[r²SCAN+rVV10] HfSbS4 (space group #12): interlayer d-spacing of the bulk = 5.88 angstrom, nearest atom-pair distance across the interlayer gap = 3.58 angstrom
[r²SCAN+rVV10] V2O5 (space group #1): interlayer d-spacing of the bulk = 4.01 angstrom, nearest atom-pair distance across the interlayer gap = 2.77 angstrom
[r²SCAN+rVV10] NpSb2O6 (space group #12): interlayer d-spacing of the bulk = 4.90 angstrom, nearest atom-pair distance across the interlayer gap = 2.91 angstrom
[r²SCAN+rVV10] C7H6AgNO2 (space group #33): interlayer d-spacing of the bulk = 11.83 angstrom, nearest atom-pair distance across the interlayer gap = 2.36 angstrom
[r²SCAN+rVV10] IrTeSe4 (space group #12): interlayer d-spacing of the bulk = 5.39 angstrom, nearest atom-pair distance across the interlayer gap = 3.17 angstrom
[r²SCAN+rVV10] Tc2O3Cl4 (space group C2/m): interlayer d-spacing of the bulk = 7.40 angstrom, nearest atom-pair distance across the interlayer gap = 3.53 angstrom
[r²SCAN+rVV10] RhYCa2 (space group #38): interlayer d-spacing of the bulk = 8.27 angstrom, nearest atom-pair distance across the interlayer gap = 4.00 angstrom
[r²SCAN+rVV10] Nb3IrS8 (space group #15): interlayer d-spacing of the bulk = 5.91 angstrom, nearest atom-pair distance across the interlayer gap = 3.20 angstrom
[r²SCAN+rVV10] IrO9Se3 (space group #9): interlayer d-spacing of the bulk = 6.15 angstrom, nearest atom-pair distance across the interlayer gap = 2.59 angstrom
[r²SCAN+rVV10] VOF3 (space group P21/c): interlayer d-spacing of the bulk = 5.48 angstrom, nearest atom-pair distance across the interlayer gap = 2.88 angstrom
[r²SCAN+rVV10] VAgP2S6 (space group #13): interlayer d-spacing of the bulk = 6.48 angstrom, nearest atom-pair distance across the interlayer gap = 3.62 angstrom
[r²SCAN+rVV10] NiCuTe (space group #12): interlayer d-spacing of the bulk = 7.56 angstrom, nearest atom-pair distance across the interlayer gap = 3.85 angstrom
[r²SCAN+rVV10] NiSe2I (space group C2/m): interlayer d-spacing of the bulk = 9.82 angstrom, nearest atom-pair distance across the interlayer gap = 4.00 angstrom
[r²SCAN+rVV10] RbHC4O4Cl6 (space group #15): interlayer d-spacing of the bulk = 9.66 angstrom, nearest atom-pair distance across the interlayer gap = 3.48 angstrom
[r²SCAN+rVV10] Sn2PuF8 (space group #12): interlayer d-spacing of the bulk = 6.45 angstrom, nearest atom-pair distance across the interlayer gap = 2.61 angstrom
[r²SCAN+rVV10] IrTiSe4 (space group #12): interlayer d-spacing of the bulk = 6.12 angstrom, nearest atom-pair distance across the interlayer gap = 3.60 angstrom